{"formula": "Ge₂Si", "sg": "P3m1", "case": "(11-20) facet, slab thickness 7.9 Å, H-passivated", "xc": "DFT-PBEsol", "distance between the slab's top and bottom atomic planes, not counting H [Å]": 5.968, "closest contact distance among atoms other than hydrogen [Å]": 2.390}
{"formula": "ordered Sn₀.₂₅Ge₀.₇₅", "sg": "R3m", "case": "(11-20) facet, slab thickness 8.5 Å, H-passivated", "xc": "DFT-PBE", "distance between the slab's top and bottom atomic planes, not counting H [Å]": 6.495, "closest contact distance among atoms other than hydrogen [Å]": 2.476}
{"formula": "ordered Sn₀.₅Ge₀.₂₅Si₀.₂₅", "sg": "P3m1", "case": "(11-20) facet, slab thickness 6.4 Å, H-passivated", "xc": "DFT-PBE", "distance between the slab's top and bottom atomic planes, not counting H [Å]": 4.601, "closest contact distance among atoms other than hydrogen [Å]": 2.443}
{"formula": "R8 germanium", "sg": "R-3", "case": "(10-10) facet, slab thickness 9.3 Å, H-passivated", "xc": "DFT-PBEsol", "distance between the slab's top and bottom atomic planes, not counting H [Å]": 9.617, "closest contact distance among atoms other than hydrogen [Å]": 2.430}
{"formula": "carbon", "sg": "R-3", "case": "(10-11) facet, slab thickness 13.4 Å, H-passivated", "xc": "DFT-PBEsol", "distance between the slab's top and bottom atomic planes, not counting H [Å]": 12.52, "closest contact distance among atoms other than hydrogen [Å]": 1.455}
{"formula": "ordered Si₀.₅Ge₀.₅", "sg": "R-3m", "case": "(0001) facet, slab thickness 19.2 Å, H-passivated", "xc": "DFT-PBEsol", "distance between the slab's top and bottom atomic planes, not counting H [Å]": 16.65, "closest contact distance among atoms other than hydrogen [Å]": 2.342}
{"formula": "SnGeSi₄", "sg": "P3m1", "case": "(11-20) facet, slab thickness 8.1 Å, H-passivated", "xc": "DFT-r2SCAN", "distance between the slab's top and bottom atomic planes, not counting H [Å]": 6.367, "closest contact distance among atoms other than hydrogen [Å]": 2.339}
{"formula": "zinc blende tin monocarbide", "case": "(110) facet, slab thickness 7.1 Å, H-passivated", "xc": "DFT-PBEsol", "distance between the slab's top and bottom atomic planes, not counting H [Å]": 5.324, "closest contact distance among atoms other than hydrogen [Å]": 2.156}